Simulation summary

An In atom (neighbours O at 2.11, 2.17, 2.19, 2.26 and 2.35 Å; H at 1.83 Å; nearest metal In at 3.03 Å; 1.83 Å from the defect) at an O vacancy holding one H (charge +1; as H on metal; the missing O was bonded to 3 In; nearest metals In at 2.0 Å, In at 2.5 Å, Zn at 2.8 Å, In at 2.9 Å and In at 3.3 Å) in a-InGaZnO (In:Ga:Zn = 4:2:3) was studied in LAK on r²SCAN geometries (remark: such values missed their lab check, which had only other elements; a learned potential made the glass), where its quadrupole coupling C_Q of ¹¹⁵In equals 168 MHz and its field-gradient asymmetry η equals 0.22.
the gas-phase dissociative ionization e⁻ + CH2(SiMe3)2 → CH2SiMe3 + SiMe3⁺ + 2 e⁻ (parent molecule: bis(trimethylsilyl)methane) was studied in ωB97M-V//ωB97X-D3(BJ) (remark: not checked against measurements), where its thermochemical threshold energy at 0 K equals 10.08 eV.
the dissociative attachment process e + RuF3Cl → Cl⁻ + RuF3 in the gas phase was studied in PBE0-D3(BJ)//ωB97X-D3(BJ) (remark: not checked against measurements; a ground state's spin is unsure), where its thermochemical threshold energy at 0 K equals -1.03 eV.
an isolated pair of neutral Zn and Ru atoms (lowest electronic state found, relative to the separate atoms) was studied in scalar-relativistic PBE0 (remark: not checked against measurements), where its interaction energy (0.7 Å apart) equals 589.6 eV, its interaction energy (0.8 Å apart) equals 347.0 eV, its interaction energy (0.9 Å apart) equals 213.6 eV, its interaction energy (1 Å apart) equals 134.2 eV, its interaction energy (1.1 Å apart) equals 84.86 eV and its interaction energy (1.2 Å apart) equals 54.05 eV.
the carbon-depositing step CCN* → CN* + C* on silicon-terminated NiSi2(111) was studied in rev-vdW-DF2, where its C-C distance in the transition state (breaking bond) equals 2.17 Å, its magnitude of the transition state's imaginary frequency (rigid slab) equals 320 cm-1, its net Bader charge on the adsorbate in the transition state equals -2.27 e and its zero-point correction to the forward barrier equals -0.08 eV.
A C atom (in C8H20N2Si; bonded to 2 H, N and C; one of 4 alike) of reacted SiH2(NEt2)2 (split into C8H20N2Si (on Ru) and 2 × H (on Ru)) on bare Ru(0001) surface (adsorbed at a surface density of 0.63 × 10¹⁴ per cm²) was studied in PBEsol ΔSCF on r²SCAN+rVV10 geometries (remark: its lab check passed, but had no case like this; other products may be lower), where its core-level C 1s binding energy (from the Fermi level, calibrated to one measured line) equals 285.15 eV.
N on O's site in amorphous InGaZnO4 was studied in HSE06 (remark: a learned potential made the glass; not checked against measurements, and a related check on crystals missed), where its standard deviation over sites of the transition level (+1/-1) equals 0.23 eV and its standard deviation over sites of the transition level above valence band (+1/-1) equals 0.24 eV.
Ca–vacancy pair on the Al sublattice in intermetallic Al4Ca in No. 139 was studied in r²SCAN + transition-state theory with r²SCAN vibrations (remark: this method missed its lab check on diffusion in compounds), where its log10 of the defect's own diffusion coefficient in cm²/s at 300 °C (along c) equals -20.2.
Within optB88-vdW//rev-vdW-DF2, Rh(C2H4)2Cp adsorbed on Rh(111) precovered with 5.7 NH per nm² (supercell area of 1.57 nm²) (remark: the same calculation in rev-vdW-DF2 missed its lab check on clean surfaces) is found to have a formation energy (against Rh(C2H4)2Cp(g)) of -1.03 eV.
Within HSE06 ΔSCF on r²SCAN geometries, As replacing O (As_O) in monoclinic zirconia in No. 14 (charge -1, on the O site with 3 Zr at 2.05 to 2.16 Å, atom: O with 3 Zr at 2.09 to 2.20 Å and 1 O at 2.67 Å, 2.7 Å from the defect) (remark: such values missed their lab check) is found to have a core-level O 1s binding-energy shift (relative to the same site in the perfect crystal) of -0.65 eV and a core-level O 1s binding-energy shift (relative to the mean over O's sites in the perfect crystal) of -0.90 eV.
the S⁻ + Co channel in DEA to gaseous CoS was studied in B2GP-PLYP-D3(BJ)//ωB97X-D3(BJ) (remark: not checked against measurements), where its thermochemical threshold energy at 0 K equals 1.08 eV.
H-atom loss on electron ionization of gaseous GaH3(AsH3) (products: GaH2(AsH3)⁺ + H + 2 e⁻) was studied in ωB97M-V//ωB97X-D3(BJ) (remark: not checked against measurements), where its thermochemical threshold energy at 0 K equals 9.37 eV.
Within r²SCAN+rVV10, pseudomorphic palladium on ruthenium (0001) (1 ML film) is found to have a work function of 4.91 eV, a shortest distance from the first layer to substrate Ru of 2.75 Å, a Bader charge per atom of the first layer of -0.13 e, a magnitude of the top layer's Hirshfeld spin moment per atom of 0.00 μB and a top layer's d-band centre relative to the Fermi level of -2.33 eV.
A Ga atom (bonded to 5 O; 3.81 Å from the defect) at an O vacancy holding one H (charge -1; as H on metal; the missing O was bonded to 3 Ga; nearest metals Ga at 1.7 Å, Ga at 1.9 Å, Ga at 2.3 Å, Ga at 3.4 Å and Ga at 3.6 Å) in am-Ga2O3 was studied in r²SCAN (remark: not checked against measurements; a learned potential made the glass; metals trap two of the electrons, and in HSE06 such forms are almost never as stable as charge +1; without the cell's charged background, about 0.2 eV higher per unit of positive charge; with the core hole its sign may differ), where its initial-state Ga 1s binding-energy shift (relative to its element's mean in the defect-free film) equals 0.15 eV and its initial-state Ga 1s binding-energy shift (relative to the same atom without the defect) equals 0.07 eV.
N at an interstitial site (N_i) in zinc-blende Ge0.5Si0.5 was studied in DD-RSH-CAM (remark: a lower state may be missing; this method missed its lab check on levels), where its emission width at 300 K (hole capture at charge -1) equals 0.29 eV.
Within TASK on r²SCAN geometries, InP (F-43m) with Ge on 3.7% of the P sites (7.3×10²⁰ cm⁻³) (periodic array of neutral dopants, at the undoped r2SCAN+rVV10 lattice, no spin-orbit coupling) (remark: the same calculation in HSE06 missed its lab check) is found to have a rise of the absorption edge of 0.156 eV.